Mg3Pt2Al4 [C2/m, No. 12] by PBEsol -> calculated bandgap energy 0.00 eV
high-pressure clinoenstatite (MgSiO3) [C2/c, No. 15], +1.8% shear, axes [001] and [010] by r²SCAN -> calculated bandgap energy 5.55 eV; vs observed: unstrained MgSiO3 (enstatite, Pbca): band gap = 8.8 eV (300 K, normal-incidence specular reflectance)